First-principles data

With DFT-HSE06, we obtain for InScAlN3 in C2/m a calculated bandgap of 3.2 eV. With AM05, we obtain for MgYZn4 in P6/mmm an E_f of -0.3 eV/atom. Calculations on Na2ThAs2 in P-3m1 (+1.2% biaxial strain in the (11-20) plane) with DFT-PBEsol yield an average volume per atom of 26 Å³ per atom. With DFT-PBEsol, we obtain for Ir₂Bi₂SeS in No. 4 an average volume per atom of 20 Å³ per atom. With DFT-HSE06, we obtain for YCuOSe in P4/nmm (remark: without LO-TO splitting) a maximum zone-center phonon frequency (no LO-TO splitting) of 530 cm-1. With DFT-HSE06, we obtain for Ba₄PtP in No. 10 ((010)-plane biaxial strain: +0.5%) a density of states within about 0.2 eV of the Fermi energy of 0.526 states/eV per atom. With SevenNet-0 (machine-learned potential), we obtain for Ba2CrTaSO5 in I4mm (remark: not the ground state) a softest optical mode frequency at q = 0 (negative if unstable) of 74.31 cm-1. Calculations on LaGa₆Si in No. 123 (lattice fixed to that of LaGa₆Al) with DFT-r2SCAN (remark: doubtful) yield a density of states within about 0.2 eV of the Fermi energy of 0.359 states/eV per atom.